Computed values

We ran DFT (PBEsol) on the antipolar Pbca phase of HfO₂ with Y substituted on 12.5% of the cation sites and 3.12% of the O sites vacant for charge compensation (lattice-matched to the polar phase's (111) plane under 0% biaxial strain, own minimum-energy orientation, cation disorder from a single Hf₂₈Y₄O₆₂ SQS) (remark: not checked against measurements) and found that its shortest edge of the pseudocubic cell is 5.042 Å, its middle edge of the pseudocubic cell is 5.111 Å and its longest edge of the pseudocubic cell is 5.219 Å.
When an O atom (bonded to 1 In and 2 Ga at 1.88 to 2.11 Å) in amorphous oxide of In and Ga in the atomic ratio 2:1 (pristine, quenched model 3) is calculated with LAK on r2SCAN geometries (remark: such values missed their lab check; a learned potential made the glass), the quadrupole coupling C_Q of ¹⁷O is 4.28 MHz.
When H_i defect in amorphous In-Y oxide, cation ratio In:Y = 5:1 (charge: -1, H–In bond: 1.72 Å, H–Y bond: 2.19 Å, nearest O to H: 2.52 Å) is calculated with r2SCAN meta-GGA (remark: a learned potential made the glass; this method's wavenumbers just missed their lab check), the highest harmonic wavenumber of H is 1934 cm-1 and the Bader charge of H is -0.45 e.
When the Ge–Si bond-breaking reaction in the etching of SiGe by aqueous HF₂⁻ with NH₄⁺, modeled by the Ge(SiH₃)₃-SiH₃ cluster (with 3 extra waters treated explicitly, 1 mol L⁻¹ preassembled etchant, direct pathway involving no adduct) is calculated with ωB97M-V/C-PCM//B3LYP-D4 (remark: this method missed its lab check; the change with temperature is unreliable; ωB97M-V's barriers for Ge and SiGe are far above those from measured etch rates), the log10 of the Eyring rate per bond in s⁻¹ (80 °C, 1 mol/L of preassociated etchant) is -16.8.
When the reaction Zr* + 4 F* + NH3(g) → Zr vacancy + ZrF3(NH2)(g) + HF(g) at a top Zr atom (originally bonded to 6 F; already out on the surface, 6.4 Å from its lattice site) on m-ZrO₂(1̄11) fluorinated to 18.0 F per nm² (1.33 nm² supercell with the surface rebuilt) is calculated with HSE06-D3(BJ)//r2SCAN+rVV10 (remark: r2SCAN+rVV10 missed its lab check on which materials etch; the surface has many rebuilt forms, and lower ones may exist; the surface is metastable, as it has a lower form), the overall reaction energy per atom removed is 3.64 eV.
We ran TASK on a near-interfacial V_Si center in a Si₂N₂O-on-Si(001) stack (7.8 Å into the Si from interface 1, Si coordination 4) (remark: one site in one model; shallow levels aren't counted; a nearby site is lower; a lower state of another sort isn't counted) and found that its stable charge with the Fermi level at the VBM of Si is 0.00 e and its stable charge with the Fermi level at the CBM of Si is -2 e.
We ran HSE06 on r2SCAN geometries on an O atom (bonded to 4 Zn; 3.31 Å from the defect) at interstitial H (charge -1; as H on metal; nearest metals In at 1.8 Å, Zn at 1.8 Å, Zn at 2.8 Å, Zn at 2.9 Å and Zn at 3.0 Å) in amorphous oxide of In and Zn in the atomic ratio 1:5 (remark: such values missed their lab check; a learned potential made the glass; usually not the lowest form at this charge; the sign means little, as η is near 1) and found that its quadrupole coupling C_Q of ¹⁷O is 1.69 MHz.
We ran DD-PBE0 on r2SCAN geometries on Rh interstitial in hydrogenated amorphous silicon carbonitride (a-SiCN:H, 21 at.% H) (q = -1, E_F = E_g/2 above the VBM, average of the lowest-energy sites of all cells) (remark: not checked against measurements; the glass is a bond-switching model; the guest binds to a flaw of the glass in some cells) and found that its solution energy (against a free Rh atom) is -5.53 eV.
When a SrZrO₃-based perovskite alloy with 1 Ta on the Zr sublattice and 1 N on the O sublattice per 8 formula units (most stable configuration found, fully relaxed cell, P1 symmetry) is calculated with HSE06 on r2SCAN+rVV10 geometries (remark: not checked against measurements), the computed band gap is 4.32 eV.
When an excess W atom in non-crystalline Cu₅₀Zr₅₀ (inserted into the largest voids, then relaxed, average over sites) is calculated with PBEsol on r2SCAN geometries (remark: not checked against measurements; a learned potential made the glass; other atoms move most in some hops), the solution energy at the easiest hop's saddle (against bulk W) is 2.12 eV.
When an O atom (bonded to 1 H at 0.99 Å and 2 Al at 1.79 to 1.83 Å; bonded to the added H; 3.7 Å into the amorphous Al2O3 from the interface) at interstitial H (charge +1; 4.5 Å into the amorphous Al2O3 from the interface) in a stack of amorphous Al2O3 on β-Ga2O3(-201) is calculated with HSE06 hybrid DFT (remark: one small model of the interface; the glass has partly ordered; includes a wider rearrangement of the stack), the intrinsic-atomic-orbital (IAO) charge of O (ground state) is -0.77 e.
We ran r2SCAN ΔSCF on Ca on Ga's site in zinc-blende GaAs [F-43m] (charge -1, atom: As with 3 Ga at 2.40 Å and 1 Ca at 2.73 Å, 2.7 Å from the defect) (remark: such values missed their lab check; one k-point can split like atoms by about 0.3 eV) and found that its core-level As 3d binding-energy shift (relative to the perfect crystal) is -0.87 eV, its initial-state part of the As 3d shift (relative to the perfect crystal) is -0.98 eV and its final-state (screening) part of the As 3d shift (relative to the perfect crystal) is 0.11 eV.
We ran r2SCAN meta-GGA on the antimony interstitial (Sbᵢ) in cubic ZrN [Fm3̄m] (remark: not checked against measurements; it pushes an atom of N off its site) and found that its solution energy (against bulk Sb) is 11.90 eV.
When a regular Ge-O bond near the Al₂O₃/Ge(001) interface (0.1 Å into the amorphous Al2O3 from interface 1, the upper (001) face of Ge against Al2O3, total charge 0, reaction: Ge-O + H2 → Ge-H + H-O) is calculated with HSE06 hybrid DFT (remark: one path at one site in one model; not checked against measurements), the forward barrier is 0.66 eV, the reverse barrier is 0.64 eV and the reaction energy (final less initial state) is 0.02 eV.
We ran a mean-field microkinetic model on RPBE//rev-vdW-DF2 (worse than guessing on published processes) on the MeCpPtMe3 + CH₃OH thermal ALD process for Pt on Pt(111) (doses: 10 Pa for 2 s then 100 Pa for 10 s, with 5 s purges) (remark: this model missed its lab check; the model has no sink for the precursor's carbon, so any that stays limits growth; no growth of Pt; that may be false, as this functional puts deposition too far uphill) and found that its net Pt growth per cycle (100 °C) is 0.00 atoms/nm², its net Pt growth per cycle (200 °C) is 0.00 atoms/nm², its net Pt growth per cycle (300 °C) is 0.00 atoms/nm² and its net Pt growth per cycle (400 °C) is 0.00 atoms/nm².
When the etch step (*N)2(*NH)SiH + HF(g) + NH3(g) → (*N)(*NH)SiHF + *NH + NH3(g) (HF breaking the Si-N back bond (to *N), with NH3 as the proton's relay) on β-Si₃N₄(0001) with surface Si-H and NH densities of 6.0 and 6.0 nm⁻² (cell area 1.50 nm²) is calculated with HSE06-D3(BJ)//r2SCAN+rVV10 with a ωB97M-V cluster correction (remark: not checked against measurements), the co-adsorption energy of both molecules before reaction (negative if bound) is -1.02 eV, the reaction energy (from the separated reactants to the separated products) is 0.01 eV and the reaction energy (from the separated reactants to the adsorbed products, before desorption) is -0.31 eV.
When the band of the antisymmetric C-H stretch of CH3 bonded to N (the higher in wavenumber of 2 such; 4 modes per cell) at the reacting site after the step O-H* + Hf(NMe2)4 → O-Hf(NMe2)3* + HNMe2 on 4H-SiC(0001), with one OH on each top Si atom (1.0 nm² cell) is calculated with r2SCAN+rVV10 (remark: an idealized termination; the product may have lower forms), the harmonic wavenumber (intensity-weighted mean) is 3076 cm-1, the anharmonic wavenumber (Morse estimate) is 2945 cm-1 and the harmonic wavenumber with D in place of H is 2275 cm-1.
When B bound to the N vacancy in tetragonal AlTiN₂ [I4₁/amd] (B adjacent to 3 Ti and 3 Al) is calculated with r2SCAN+rVV10 on rescaled r2SCAN geometries (remark: not checked against measurements), the binding energy of interstitial B to the vacancy (positive if they attract, without zero-point energy) is 6.26 eV and the binding energy of interstitial B to the vacancy (positive if they attract, with zero-point energy from r2SCAN) is 6.27 eV.
When a lone Sn ad-atom on Mo(100) is calculated with transition-state theory on PBEsol (remark: the same calculation in r2SCAN+rVV10 missed its lab check on barriers; the prefactor is assumed, and may be tenfold off), the rate per path of exchange with a surface atom (25 °C) is 2.5e-13 s⁻¹, the rate per path of exchange with a surface atom (100 °C) is 2.7e-08 s⁻¹, the rate per path of exchange with a surface atom (250 °C) is 0.014 s⁻¹ and the rate per path of exchange with a surface atom (400 °C) is 22 s⁻¹.
We ran DD-RSH-CAM on a tungsten substitutional on aluminum (W_Al) in cubic ordered AlSb₀.₇₅As₀.₂₅ [P4̄3m] (ordered alloy) and found that its highest stable charge is 1 e.
We ran HSE06 (partly with r2SCAN force constants) + T-matrix and Boltzmann transport on interstitial P in alpha-Al2O3 [R-3c] (charge -1, no free-carrier scattering, 1e20 defects/cm³) (remark: the same calculation in r2SCAN missed its lab check on dopants that give free carriers; the defect's scattering is probably a little low) and found that its mean phonon-defect scattering rate from the force-constant change alone (2 THz) is 4.6 ns⁻¹, its mean phonon-defect scattering rate from the force-constant change alone (3 THz) is 33 ns⁻¹, its mean phonon-defect scattering rate from the force-constant change alone (4 THz) is 260 ns⁻¹, its mean phonon-defect scattering rate from the force-constant change alone (6 THz) is 300 ns⁻¹, its mean phonon-defect scattering rate from the force-constant change alone (8 THz) is 250 ns⁻¹ and its mean phonon-defect scattering rate from the force-constant change alone (12 THz) is 270 ns⁻¹.
We ran binary-encounter-Bethe (BEB) theory on G0W0 levels//ωB97X-D3(BJ) on gaseous SiMeCl (name: chloro(methyl)silicon) (remark: not checked against measurements) and found that its electron-impact ionization rate coefficient (Maxwellian electrons, kT = 2 eV) is 3.8e-16 m³/s, its electron-impact ionization rate coefficient (Maxwellian electrons, kT = 3 eV) is 2.8e-15 m³/s, its electron-impact ionization rate coefficient (Maxwellian electrons, kT = 5 eV) is 1.7e-14 m³/s and its electron-impact ionization rate coefficient (Maxwellian electrons, kT = 10 eV) is 8.1e-14 m³/s.
When gaseous NbH3 (name: niobium trihydride) is calculated with binary-encounter-Bethe (BEB) theory on G0W0 levels//ωB97X-D3(BJ) (remark: not checked against measurements; a structure keeps a stray imaginary mode), the peak total electron-impact ionization cross section is 7.84 Å² and the electron energy at the peak of the ionization cross section is 58 eV.
When a shorted capacitor of polar (Pca21) HfO2 (001) between Mo(110) electrodes (8 cation planes thick, bcc Mo strained to fit the film, abrupt single-domain model, polarization counted from cubic fluorite, with 1/2 O added and 1/2 H added for each outermost cation at its top interface, at the bottom electrode) is calculated with TASK on r2SCAN+rVV10 geometries (remark: the same calculation in r2SCAN+rVV10 missed its lab check; includes any change in the interface's bonding), the change in the electron barrier on polarization switching (pointing away from the electrode minus toward it) is -0.54 eV.